[r2SCAN+rVV10] Pt3Sn(111) on VB(111) (CrB structure): ideal work of separation (W_sep) = 3.84 J/m^2, work of adhesion Wad (at most 2γ_metal) = 3.42 J/m^2, contact angle = 0 °, interfacial distance = 1.75 Å
[r2SCAN+rVV10] cubic Cs2TeCl6 (100) on tetragonal WO3 (001): separation work = 0.16 J/m^2, shortest nearest-neighbor distance across the interface = 3.10 Å, interfacial dipole = -1.29 eV
[r2SCAN+rVV10] cubic YPtSb (100) on tetragonal MgGeP2 (110): separation work = 1.37 J/m^2, shortest nearest-neighbor distance across the interface = 2.35 Å, interfacial dipole = -0.93 eV
[r2SCAN+rVV10] cubic ScF3 (110) on trigonal HfS2 (0001): separation work = 0.15 J/m^2, shortest nearest-neighbor distance across the interface = 3.01 Å, interfacial dipole = 0.63 eV
[r2SCAN+rVV10] Pmn21 Ag3PS4(010) on I41/a CaWO4(112): separation work = 0.51 J/m^2, shortest nearest-neighbor distance across the interface = 2.57 Å, interfacial dipole = 0.20 eV
[r2SCAN+rVV10] cubic Cr (111) on hexagonal CdS (0001)A (remark: this method failed a lab check: work of separation): separation work = 2.40 J/m^2
[r2SCAN+rVV10] Pm-3m ZrRh3(111) on R-3 La4Ti3O12(0001) (remark: this method failed a lab check: work of separation): separation work = 1.95 J/m^2
[r2SCAN+rVV10] hexagonal Zr5Si3 (0001) on trigonal SnSe2 (0001) (remark: this method failed a lab check: work of separation): separation work = 3.36 J/m^2
[r2SCAN+rVV10] tetragonal Ca4As2O (001) on cubic GaP (110): separation work = 0.66 J/m^2, shortest nearest-neighbor distance across the interface = 2.31 Å, interfacial dipole = -1.58 eV
[r2SCAN+rVV10] P21/c LaTaO4(100) on Pm-3m KTaO3(110): separation work = 1.15 J/m^2, shortest nearest-neighbor distance across the interface = 2.45 Å, interfacial dipole = 0.85 eV
[r2SCAN+rVV10] Ru (0001)/MgF2 (101) (remark: this method failed a lab check: a work of adhesion's change between two substrates): ideal work of separation (W_sep) = 0.71 J/m^2, work of adhesion Wad (at most 2γ_metal) = 0.71 J/m^2, contact angle = 141 °
[r2SCAN+rVV10] trigonal CaSb2O6 (10-12) on cubic SnTe (100): separation work = 0.83 J/m^2, shortest nearest-neighbor distance across the interface = 2.06 Å, interfacial dipole = 0.96 eV